Simulation summary

| Formula | Space group | System | Functional | Remark | Result |
|---|---|---|---|---|---|
| 6H-barium ruthenate(10-10) surface | - | - | r²SCAN | - | surface energy 1.09 J/m2 |
| Mn₃Fe₂Si₃ | P6₃/mcm | - | r²SCAN | - | largest atomic moment 3.20 μB; magnetisation 1.54 T; size of the spin polarisation at Fermi level 21 %; lead of parallel spins over the best other order 18 meV per magnetic atom |
| Li₂Gd₂Sb₂Se₉ | Pbam | - | HSE | - | computed least direct gap 1.03 eV |
| Ca32HfTi7N32 | P1 | (1-10) surface | r²SCAN | - | surface energy 1.10 J/m2 |
| Cu₂ZnSiO₄ | Pc | - | r²SCAN | - | formation energy -1.60 eV/atom |
| TiWB | Cmcm | - | r²SCAN | - | magnetic moment 0.00 μB/atom |
| BiIrSe | P2₁3 | - | HSE | - | volume 20.9 Å³/atom |
| Ba₇Ti₂Nb₄O₂₁ | R-3m | - | HSE | - | computed least direct gap 4.03 eV |
| Sm3InS6 | Pnnm | - | r²SCAN | - | bulk modulus 83 GPa |
| Ca₂GdO₃ | P-3m1 | - | HSE | the magnetic order is undecided | magnetic moment 0.00 μB/atom |
| Heusler Co₂ZnGe | - | - | r²SCAN | - | bulk modulus 187 GPa |
| Y₃U₂Ru₄ | C2/m | - | r²SCAN | - | largest atomic moment 1.82 μB; magnetisation 0.26 T; size of the spin polarisation at Fermi level 33 %; lead of parallel spins over the best other order 12 meV per magnetic atom |
| HfPt₆Sn | P4/mmm | - | r²SCAN | - | density 18.79 g/cm³; energy above competing phases -1 meV/atom; cohesive energy 6.25 eV/atom; states at Fermi level 0.23 per eV per atom |
| UMg16Al12 | I-43m | - | r²SCAN | the magnetic order is undecided | magnetic moment 0.10 μB/atom |
| inverse spinel nickel gallate | Imma | neutral vacancy on the nickel sublattice (VNi) | r2SCAN+U | - | change of the net moment by a vacancy 2.28 μB |
| BaMg₃In₉ | C2/m | - | r²SCAN | - | shear modulus 10 GPa; Young's modulus 27 GPa |
| strontium orthoborate | R-3c | - | r²SCAN | - | electronic permittivity by r2SCAN 2.94 |
| hafnium monosilicide | Cmcm | - | r²SCAN | - | elongation of the equilibrium shape 1.14; flatness of the equilibrium shape 1.03; share of the equilibrium shape on its main form of face 72 %; mean surface energy of the equilibrium shape 1.692 J/m²; formation energy of a 5 nm particle -0.614 eV per atom; sphericity of the equilibrium shape 0.89 |
| SnSb4Se7 | P-3m1 | (0001) surface | r2SCAN+rVV10 | - | surface energy 0.16 J/m2 |
| TaGe | P2₁3 | beryllium in an interstitial position (Beᵢ) | r²SCAN | - | binding energy of one added Be atom -0.62 eV; volume that one added Be atom takes up 6.0 Å³; change of the cell's net moment with one Be atom added 0.00 μB |
| Sc₂TiN | Immm | - | r2SCAN+rVV10 | - | density 3.74 g/cm³; energy above competing phases 71 meV/atom; cohesive energy 5.60 eV/atom; states at Fermi level 0.67 per eV per atom |
| CdSiN₂ | Pna2₁ | - | r²SCAN | - | shear modulus 97 GPa; Young's modulus 250 GPa |
| Zr₆RuO(610) surface | Pmc2₁ | - | r²SCAN | - | work function 3.65 eV |
| Sr2GeSiAs4 | I-4 | - | r2SCAN+rVV10 | - | formation energy -0.71 eV/atom |